Computed values

clean Mo(110), C atom (bonded to H and 2 C, and to Mo of the surface; C-C 1.45 Å, C-surface Mo 2.20 Å; one of 3 alike) of intact adsorbed aniline, coverage 0.89 per nm² / PBEsol ΔSCF on r2SCAN+rVV10 geometries (remark: not checked against measurements) / core-level C 1s binding-energy shift (relative to C bonded to H and 2 C in gaseous aniline, a mean over 3 such atoms, after adding the adsorbate-free surface's work function): -0.77 eV
hydroxylated α-cristobalite SiO$_2$(101) (single silanols, 4.9 OH/nm²), band of the symmetric Hf-O stretch of O bonded to C and Hf (mixed with the O-C stretch of CH3 bonded to O; one mode per cell) at the reacting site before the step O-Hf(OMe)3* + H2O → O-Hf(OH)(OMe)2* + MeOH (earlier: Hf(OMe)4 monomer binds at O-H and loses OMe as MeOH), 1.6 nm² cell / DFT (PBEsol) (remark: not checked against measurements; less sure, as it couples to atoms that were held; rough, from few k-points) / in-plane infrared intensity I$_x$ + I$_y$ per cell: 11 km/mol